First-principles data

orthorhombic Sc₃SeS₂ (Immm, No. 71), neutral point defect V_{Se}, cell size N_atoms = 30 by DFT (r2SCAN) => electronic density of states near the Fermi level (within about 0.4 eV) 0.565 states/eV per atom
TeSe₂, point defect Cl_{Se} in a sheet, 1/24 substitution by SCAN+rVV10 => theoretical maximum gap around the Fermi energy 0.607 eV, theoretical ε(lowest unoccupied) − ε(highest occupied) 0.000 eV
Zr3Ta2C5, (100) film, about 14 Å thick ({211} on the underlying cubic axes), with Mo for the outermost Ta by hybrid DFT (HSE06) => workfunction 4.71 eV
monoclinic Mg₂Y₂Cu (C2/c, No. 15) by hybrid DFT (HSE06) => electronic density of states near the Fermi level (within about 0.4 eV) 0.649 states/eV per atom
triclinic InGa₇TeSe₇ (P1, No. 1), neutral point defect V_{Ga} (site 3 of 7), cell size N_atoms = 32 by r²SCAN+D3(BJ) (remark: doubtful: the moment doesn't fit the electron count, so bands are partly filled on this k-mesh) => total spin magnetic moment of the cell 0.775 μB, largest local magnetic moment (spin contribution) 0.133 μB
cubic MnRuNiAl (F4̄3m, No. 216), point defect Fe_{Ru}, 1/8 substitution by DFT (r2SCAN) => electronic density of states near the Fermi level (within about 0.4 eV) 0.528 states/eV per atom, spin polarisation near the Fermi level 72.27 %, total spin magnetic moment of the cell 32.47 μB, largest local magnetic moment (spin contribution) 3.438 μB
monoclinic Sr₃Ir₂Ga₄ (C2/m, No. 12) by DFT (r2SCAN) (remark: without LO-TO splitting) => highest phonon wavenumber at q = 0 (without LO–TO splitting) 236 cm⁻¹
Ba2Ag3In6 (P-62m), (10-10) surface, 14.9 Å film by hybrid DFT (HSE06) => theoretical energy band gap 0.00 eV